[r²SCAN molecular dynamics] initially clean TiN(100) surface with O added to a coverage of 11.2 × 10¹⁴ cm⁻², recoil ejection of Ti from the surface, θ = 0° kick along the outward normal to Ti, 23.52 eV, anchored by 1 Ti-N and 4 Ti-O bonds, 0.42 Å below the highest atom, 0.71 nm² cell, 0 K, single trajectory: site-projected magnetic moment of the Ti (atomic spheres) at 53.42 fs = 2.22 Bohr magnetons, site-projected magnetic moment of the Ti (atomic spheres) at 66.7 fs = 2.22 Bohr magnetons, site-projected magnetic moment of the Ti (atomic spheres) at 81.44 fs = 2.29 Bohr magnetons, site-projected magnetic moment of the Ti (atomic spheres) at 94.71 fs = 2.34 Bohr magnetons, site-projected magnetic moment of the Ti (atomic spheres) at 111.42 fs = 2.37 Bohr magnetons